Computed values

LaY3Ag2 [P4/mmm, tetragonal] by HSE06 => electronic density of states near the Fermi level (within about 0.2 eV) 0.940 states/eV per atom
SrLiCu2 [R-3m] by PBEsol => ab-plane ρ × λ 14.80 10⁻¹⁶ Ω m², bulk resistivity × MFP, c direction 22.81 10⁻¹⁶ Ω m², Voigt-Reuss-Hill Poisson ratio ν_VRH 0.273, polycrystalline longitudinal sound velocity 3.879 km s⁻¹, vt (polycrystal) 2.168 km s⁻¹, ΘD (elastic) 262.4 K
KAlO2 [P-3m1, trigonal] by SCAN0 => computed bandgap 7.47 eV
Heusler Co2MnGa by rev-vdW-DF2 => average volume per atom 11.4 A^3/atom